{"compound": "Pd2NiPtSi2", "space_group": "P2_1/m, #11", "system": "2:2 superlattice", "method": "HSE06", "average DOS within approximately ±0.4 eV of the Fermi level [states/eV per atom]": 0.135}
{"compound": "HfTiV4Mo2N4", "space_group": "Pmm2, #25", "system": "1:1 superlattice", "method": "LDA", "average DOS within approximately ±0.4 eV of the Fermi level [states/eV per atom]": 0.659}
{"compound": "Ta4ReWCr2", "space_group": "Pmm2, #25", "method": "PBEsol+DMFT", "theoretical energy band gap [eV]": 0.00}
{"compound": "BaCoRhP2", "space_group": "I-4m2, #119", "method": "AM05", "theoretical energy band gap [eV]": 0.00}
{"compound": "IrPtAl2", "space_group": "Fm-3m, #225", "system": "1:1 superlattice", "method": "PET-MAD-S 1.6 (machine-learned potential)", "mean atomic volume [Å^3/atom]": 14.0}
{"compound": "MnCo3Ga2", "space_group": "Cmmm, #65", "method": "PET-OMat-S (machine-learned potential)", "mean atomic volume [Å^3/atom]": 11.9}
{"compound": "CeCoGeH", "space_group": "P4/nmm, #129", "method": "PBEsol", "heat of formation [eV atom⁻¹]": -0.65}
{"compound": "BaPbZn2Sb2F2", "space_group": "P2_1/m, #11", "system": "2:2 superlattice", "method": "vdW-DF-C09", "mean atomic volume [Å^3/atom]": 22.1}
{"compound": "Be8CoIrAl2", "space_group": "P-4m2, #115", "system": "2:2 superlattice", "method": "r2SCAN", "mean atomic volume [Å^3/atom]": 9.1}
{"compound": "ZnSiSbAs", "space_group": "Pc, #7", "system": "2:2 superlattice", "method": "HSE06", "remark": "doubtful", "harmonic mean of the directional hole effective masses [mₑ]": 0.344}
{"compound": "Ba2Sr2SeSTe2", "space_group": "Pmm2, #25", "system": "1:1 superlattice", "method": "LAK", "remark": "doubtful: it includes the strain energy of another functional's geometry", "heat of formation [eV atom⁻¹]": -2.11}
{"compound": "Mg2SnGeO6", "space_group": "Amm2, #38", "system": "2:2 superlattice", "method": "PBEsol", "me* [mₑ]": 0.26}